{"compound": "TaW2Mo2C5", "space_group": "P3m1", "system": "P3m1 order with 20% unlike pairs", "method": "PET-OMat-S (machine-learned potential)", "atomic volume [A^3/atom]": 11}
{"compound": "FeTi3Be2C", "space_group": "Fd-3m, #227", "method": "PBE", "maximum site-projected spin moment [μB]": 0.590}
{"compound": "SiO2 (silicon(IV) oxide)", "space_group": "P6322, #182", "system": "at 8 GPa", "method": "HSE06@PBE", "computed Eg [eV]": 7.5, "experiment": "SiO2 (phase not stated) at ambient pressure: band gap = 9.2 eV"}
{"compound": "3R-TaS2", "space_group": "R3m", "system": "started as R3m (form 1)", "method": "LDA (VWN)", "remark": "doubtful: it includes the strain energy of another functional's geometry", "energy difference ΔE with respect to the trigonal prismatic 2H phase [meV per atom]": 5.33}
{"compound": "zincblende zinc monosulfide", "space_group": "F-43m, #216", "system": "+1.5% shear strain between [001] and [110]", "method": "PBEsol", "low-frequency dielectric constant": 9, "experiment": "unstrained ZnS (cubic, F-43m): static permittivity = 8.37 (single crystal, 298 K)"}
{"compound": "Fe2Ca3Li10", "space_group": "P63/mmc, #194", "method": "PBE", "a-axis length [Å]": 9.851, "lattice constant c [Å]": 7.814}
{"compound": "InGa2YN4", "space_group": "I-4m2, #119", "method": "PBEsol", "volumetric mass density [g/cm³]": 7.113, "nearest-neighbor distance averaged over all atoms [Å]": 2.063, "a-axis length [Å]": 4.663, "lattice constant c [Å]": 8.572, "mean distance between the gallium site and the 6 closest atoms [Å]": 2.219}
{"compound": "HfSSe", "system": "2D sheet", "method": "PBE", "enthalpy of formation [eV atom⁻¹]": -1.5}